We ran PBEsol on AuGa(010) surface (Pnma) (5.6 Å thick film) (remark: doubtful: it includes the strain energy of another functional's geometry) and found that its surface energy is 0.96 J/m².

When the (100) surface of FeTeS (Pmn21) (9.0 Å film) is calculated with PET-OMat-S (machine-learned potential), the surface energy is 0.78 J/m².

When the (001) face of MgO (magnesia) (10.5 Å thick film) is calculated with PBEsol, the surface energy is 1.01 J/m². In experiments on it, the surface energy is 1.2 J/m² (rock-salt, (001) face).

We ran PBE on the (110) surface of NiH (Fm-3m) (15.8 Å film) and found that its surface energy is 1.57 J/m².